{"compound": "gaseous MoCl5(SMe)", "system": "name: pentachloro(methanethiolato)molybdenum", "method": "ωB97X-D3(BJ)", "shortest distance from the central molybdenum atom to a ligand chlorine atom [Å]": 2.222, "longest centre–ligand distance r_max(Mo–Cl) [Å]": 2.371, "d(Mo–S) [Å]": 2.478, "min ∠Cl-Mo-Cl [°]": 87, "∠(Cl–Mo–Cl)_max [°]": 172, "smallest chlorine–molybdenum–sulfur angle [°]": 67}
{"compound": "gaseous MoCl4Br⁻", "system": "triplet, anion of: bromotetrachloromolybdenum", "method": "ωB97X-D3(BJ)", "shortest distance from the central molybdenum atom to a ligand chlorine atom [Å]": 2.261, "longest centre–ligand distance r_max(Mo–Cl) [Å]": 2.376, "d(Mo–Br) [Å]": 2.531, "smallest bromine–molybdenum–chlorine angle [°]": 90, "max. bond angle Br-Mo-Cl [°]": 180, "min ∠Cl-Mo-Cl [°]": 90}
{"compound": "gaseous MoCl4(NEt2)⁺", "system": "singlet, cation of: tetrachloro(diethylamido)molybdenum", "method": "ωB97X-D3(BJ)", "remark": "the ion is at best metastable", "shortest distance from the central molybdenum atom to a ligand chlorine atom [Å]": 2.201, "longest centre–ligand distance r_max(Mo–Cl) [Å]": 2.274, "d(Mo–N) [Å]": 1.801, "min ∠Cl-Mo-Cl [°]": 88, "∠(Cl–Mo–Cl)_max [°]": 175, "smallest chlorine–molybdenum–nitrogen angle [°]": 93}
{"compound": "gaseous MoCl3(NMe2)⁻", "system": "quartet, anion of: trichloro(dimethylamido)molybdenum", "method": "ωB97X-D3(BJ)", "shortest distance from the central molybdenum atom to a ligand chlorine atom [Å]": 2.350, "longest centre–ligand distance r_max(Mo–Cl) [Å]": 2.412, "d(Mo–N) [Å]": 1.942, "min ∠Cl-Mo-Cl [°]": 97, "∠(Cl–Mo–Cl)_max [°]": 145, "smallest chlorine–molybdenum–nitrogen angle [°]": 99}
{"compound": "gaseous MoCl5(OtBu)", "method": "PBE0-D3(BJ)", "shortest Mo-Cl distance, centre to ligand [Å]": 2.292, "longest Mo–Cl distance from central atom to ligand [Å]": 2.327, "Mo-O bond length (central atom to ligand) [Å]": 1.775, "IAO atomic charge at the Mo center [e]": 1.40, "net atomic charge of the central molybdenum atom by Bader partitioning [e]": 2.46}
{"compound": "gaseous MoCl4(OiPr)⁻", "system": "triplet, anion of: tetrachloro(isopropoxo)molybdenum", "method": "ωB97X-D3(BJ)", "shortest distance from the central molybdenum atom to a ligand chlorine atom [Å]": 2.294, "longest centre–ligand distance r_max(Mo–Cl) [Å]": 2.415, "d(Mo–O) [Å]": 1.845, "min ∠Cl-Mo-Cl [°]": 88, "∠(Cl–Mo–Cl)_max [°]": 178, "smallest chlorine–molybdenum–oxygen angle [°]": 90}